{"compound": "Lu₂TaNbO₈", "space_group": "P2, monoclinic", "method": "MACE-MPA-0 (machine-learned potential)", "incompressibility [GPa]": 112}
{"compound": "O3-NaCoO₂", "space_group": "R3̄m, rhombohedral", "system": "(112̄0)-oriented surface, slab thickness = 4.3 Å", "method": "PBE+U", "remark": "doubtful: it includes the strain energy of another functional's geometry", "E_surf [J m⁻²]": 2.08}
{"compound": "La₃Co₄Sn₁₃", "space_group": "Pm3̄n, cubic", "system": "neutral Sn antisite on the Co site (SnCo), 40-atom supercell", "method": "GGA-PBEsol", "DOS within ~0.4 eV of EF [states/eV per atom]": 0.454}
{"compound": "Y₂AlSnGe₂", "space_group": "C2/m, monoclinic", "system": "(100)-oriented surface, slab thickness = 15.6 Å", "method": "GGA-PBE", "workfunction [eV]": 2.96}
{"compound": "MgCu2-type HfMo₂", "method": "GGA-PBEsol", "DOS within ~0.4 eV of EF [states/eV per atom]": 0.571}
{"compound": "Mg₂CdCl₆", "space_group": "P3̄1m, trigonal", "method": "PBE+D3(BJ)", "electron band mass [m₀]": 0.48}
{"compound": "Si₆Ge₅Sn", "space_group": "P3m1, trigonal", "system": "neutral Si-site vacancy (VSi) (site 2 of 6), 36-atom supercell", "method": "mBJ", "maximum atom-resolved spin moment [Bohr magnetons]": 0.000}
{"compound": "MgCdZnO₃", "space_group": "P3m1, trigonal", "system": "neutral Zn-site vacancy (VZn), 24-atom supercell", "method": "AM05", "total spin moment per cell [Bohr magnetons]": 2, "maximum atom-resolved spin moment [Bohr magnetons]": 0.420}
{"compound": "Fe₄MnCo₂Pt", "space_group": "P4/mmm, tetragonal", "method": "GGA-PBE", "enthalpy of formation [eV per atom]": 0.00}
{"compound": "BaScGa₈", "space_group": "C2/m, monoclinic", "system": "(010)-oriented surface, slab thickness = 9.2 Å", "method": "GGA-PBEsol", "workfunction [eV]": 3.82}
{"compound": "Sn3CSi12", "space_group": "I-4m2", "method": "LDA", "cell volume per atom [Å³ per atom]": 20.5}
{"compound": "ZnSiN₂", "space_group": "R3̄m, rhombohedral", "system": "(112̄0)-oriented surface, slab thickness = 5.6 Å", "method": "LDA", "IP [eV]": 5.53}
{"compound": "RbAsF₆", "space_group": "R3̄, rhombohedral", "system": "neutral O interstitial (Oᵢ), 24-atom simulation cell, with respect to the elemental phases", "method": "GGA-PBEsol", "defect formation energy [eV]": 2.27}
{"compound": "Mg₂SnSiN₄", "space_group": "Pc, monoclinic", "method": "MACE-MPA-0 (machine-learned potential)", "Voigt–Reuss–Hill shear modulus [GPa]": 72.85, "Hill-averaged Young's modulus [GPa]": 185.2, "maximum zone-centre vibrational frequency of the computational cell [1/cm]": 719.2}
{"compound": "TaIn₃", "space_group": "Fm3̄m, cubic", "method": "GGA-PBE", "enthalpy of formation [eV per atom]": 0.68}
{"compound": "Bi₃SbS₃Te₃", "system": "nanosheet", "method": "r²SCAN", "remark": "doubtful", "EA [eV]": 4.85}
{"compound": "Zn₂STe", "space_group": "R3m, rhombohedral", "system": "(112̄0)-oriented surface, slab thickness = 8.1 Å", "method": "HSE06@PBE", "computed lowest direct band-gap energy E_dir [eV]": 2.750}
{"compound": "ZrTi₂N₃", "space_group": "P3̄m1, trigonal", "method": "PBEsol+SOC", "DOS within ~0.4 eV of EF [states/eV per atom]": 0.387}
{"compound": "Hf₃Ge₂", "space_group": "P4/mbm, tetragonal", "system": "(100)-oriented surface, slab thickness = 14.2 Å", "method": "GGA-PBEsol", "E_surf [J m⁻²]": 2.39}
{"compound": "SiO₂", "space_group": "I4₁/amd, tetragonal", "system": "(100)-oriented surface, slab thickness = 5.3 Å", "method": "r²SCAN", "EA [eV]": 2.27, "experimental value": "SiO2 (amorphous): electron affinity 0.9 eV (300 K, approximate)"}
{"compound": "CdZnW₂O₈", "space_group": "P2, monoclinic", "system": "neutral W-site vacancy (VW) (6-fold site), 24-atom supercell", "method": "LAK", "computed widest gap in the density of states around EF [eV]": 1.530, "computed HOMO-LUMO gap [eV]": 0.000}
{"compound": "SnSi₅", "space_group": "Imm2, orthorhombic", "method": "LDA", "remark": "doubtful: it includes the strain energy of another functional's geometry", "enthalpy of formation [eV per atom]": 0.07}
{"compound": "Ga4LuIn3O12", "space_group": "R3", "method": "SevenNet-l3i5 (machine-learned potential)", "enthalpy of formation [eV per atom]": -1.85}
{"compound": "HgCd2S2Se", "space_group": "P3m1", "system": "(11-20) surface, 6.3 Å film", "method": "HSEsol", "IP [eV]": 6.26}
{"compound": "B2 RuAl", "space_group": "Pm3̄m, cubic", "system": "(110)-oriented surface, slab thickness = 6.4 Å", "method": "PET-OMat-S (machine-learned potential)", "E_surf [J m⁻²]": 2.11}
{"compound": "LiAgTa₂O₆", "space_group": "R3, rhombohedral", "system": "Cd-on-Ag substitution (CdAg), 1 out of 4", "method": "PET-MAD-S 1.6 (machine-learned potential)", "ΔE_sub [eV]": -0.94}
{"compound": "B2 NiAl", "space_group": "Pm-3m", "method": "GGA-PBE", "DOS within ~0.2 eV of EF [states/eV per atom]": 0.411, "mean Fermi velocity ⟨vF⟩ [10⁵ m/s]": 7.397}
{"compound": "Zr2WMoS8", "space_group": "P3m1", "method": "LDA", "DOS within ~0.4 eV of EF [states/eV per atom]": 0.159}
{"compound": "nickeline (NiAs)", "space_group": "P6₃/mmc, hexagonal", "system": "(112̄0)-oriented surface, slab thickness = 5.5 Å", "method": "GGA-PBE", "E_surf [J m⁻²]": 1.00}
{"compound": "Ti₃S₅Se", "system": "nanosheet", "method": "RPBE", "DOS within ~0.4 eV of EF [states/eV per atom]": 0.190}
{"compound": "In5AlN6", "space_group": "P3m1", "method": "HSE", "computed widest gap in the density of states around EF [eV]": 1.081, "computed HOMO-LUMO gap [eV]": 1.081}
{"compound": "C15 HfZn₂", "space_group": "Fd3̄m, cubic", "system": "Ti-on-Hf substitution (TiHf), 1 out of 8", "method": "GGA-PBEsol", "lattice parameter a [angstrom]": 7.197, "mean distance between the dopant and its 16 nearest neighbours [angstrom]": 2.997, "change in cell volume per atom [%]": -1.088}